the conversion of [Ag(H2O)4]⁺ plus C3H4N2 to [Ag(C3H4N2)(H2O)2]⁺ plus 2 H2O in aqueous medium (ligand, in any protonation state: pyrazole) was studied in r²SCAN-D4/SMD//B3LYP-D4 with 12 explicit outer waters (remark: the same calculation in ωB97M-V/SMD missed its lab check; the method's mean absolute error on like measurements is 1.9 log units), where its decadic logarithm of the complexation constant at 25 °C equals 3.6.
Within r²SCAN+rVV10, Al0.67Sc0.33N (wurtzite), Y content 8.33% of cation sites ((0001) film, in-plane biaxial strain +3%, a single quasi-random Al28Sc16Y4N48 configuration, best (lowest) unconstrained path found for reversing P in 48 f.u.) (remark: not checked against measurements) is found to have a transition-state energy for polarization switching, relative to the initial polar state of 32.3 meV per formula unit.
Within r²SCAN+rVV10 on rescaled PBEsol geometries, the ruthenium monoaluminide (501) surface (Pm-3m) (unreconstructed, vicinal to Al-ended (100), lowest-energy edge termination in PBEsol at midway chemical potentials, whose least coordinated atom is Al with 6 neighbours, with 0.5 more Al atoms per period than the crystal and its terraces would have) (remark: not checked against measurements) is found to have an electron work function of 3.67 eV.
An O atom (bonded to 2 In and 1 Zn; 3.63 Å from the defect) at an O vacancy holding one H (charge -1; as H on metal; the missing O was bonded to 2 In and 1 Zn; nearest metals In at 1.9 Å, Zn at 2.1 Å, In at 2.2 Å, In at 3.2 Å and Zn at 3.6 Å) in amorphous In-Zn oxide (In:Zn = 1:1) was studied in DFT (r2SCAN) (remark: such values missed their lab check; a learned potential made the glass; the structure isn't a minimum in HSE06; it may ionize in a larger cell; metals trap two of the electrons, and in HSE06 such forms are almost never as stable as charge +1), where its ¹⁷O QCC (C_Q) equals -3.84 MHz and its EFG asymmetry parameter η equals 0.85.